First-principles data

formula	space group	system	method	result
BaAu2B2	I4/mmm	-	vdW-DF-cx	mean density of states in a window of roughly ±0.2 eV centred on E_F 0.366 states/eV per atom
Zr2CuAs4	#115	+1.5% (001) biaxial strain, out-of-plane dimension fixed	GGA-PBEsol	mean density of states in a window of roughly ±0.2 eV centred on E_F 0.251 states/eV per atom; ΔE vs. the undeformed cell 6.959 meV/atom; average of the two in-plane principal stresses (tension taken as positive) 4.037 GPa
Y4AgCd	#123	-	r²SCAN	mean density of states in a window of roughly ±0.2 eV centred on E_F 1.547 states/eV per atom; direction-averaged Drude plasma frequency 2.958 eV; unscreened plasma energy in the basal plane 3.216 eV; Drude plasma energy ħω_p along the c axis 2.360 eV; bulk resistivity × MFP, directional mean 14.82 10⁻¹⁶ Ω m²; product of resistivity and electron mean free path in the ab plane 12.80 10⁻¹⁶ Ω m²
Cu2PtIn	I4/mmm	on the lattice of Rh2PtIn	GGA-PBEsol	mean density of states in a window of roughly ±0.2 eV centred on E_F 0.359 states/eV per atom; mean carrier speed at the Fermi energy 9.737 10⁵ m/s; direction-averaged Drude plasma frequency 7.673 eV; unscreened plasma energy in the basal plane 7.660 eV; bulk resistivity × MFP, directional mean 8.253 10⁻¹⁶ Ω m²; product of resistivity and electron mean free path in the ab plane 8.520 10⁻¹⁶ Ω m²
TaVSiC3	P3m1	-	SCAN+rVV10	mean density of states in a window of roughly ±0.2 eV centred on E_F 0.437 states/eV per atom
Co3PtN	#221	-	HSE	mean density of states in a window of roughly ±0.2 eV centred on E_F 0.211 states/eV per atom; spin polarization near the Fermi level -51.34 %; single-crystal elastic constant C11 103.7 GPa; single-crystal elastic constant C12 137.1 GPa; single-crystal elastic constant C44 66.11 GPa; largest local magnetic moment (spin contribution) 2.029 μ_B
TaSiAs	#129	-	rev-vdW-DF2	mean density of states in a window of roughly ±0.2 eV centred on E_F 0.256 states/eV per atom
HfZrPt2Ga4	#38	at p = 16 GPa	r²SCAN-L	mean density of states in a window of roughly ±0.2 eV centred on E_F 0.332 states/eV per atom
Ti3Mo3Ge2Si	#189	-	GGA-PBEsol	mean density of states in a window of roughly ±0.2 eV centred on E_F 0.832 states/eV per atom; Voigt–Reuss–Hill shear modulus 81.07 GPa; isotropic Young's modulus in the Voigt–Reuss–Hill (VRH) scheme 212.7 GPa; single-crystal elastic constant C11 306.5 GPa; single-crystal elastic constant C12 156.6 GPa; single-crystal elastic constant C13 124.8 GPa
Pb2Ge3C	Cm	at 2 GPa	r²SCAN	mean density of states in a window of roughly ±0.2 eV centred on E_F 0.112 states/eV per atom
MgZrPtAg	#216	-	mBEEF	mean density of states in a window of roughly ±0.2 eV centred on E_F 0.618 states/eV per atom; mean carrier speed at the Fermi energy 4.691 10⁵ m/s
HgGeSb2	#166	-	optB88-vdW	mean density of states in a window of roughly ±0.2 eV centred on E_F 0.550 states/eV per atom; mean carrier speed at the Fermi energy 9.471 10⁵ m/s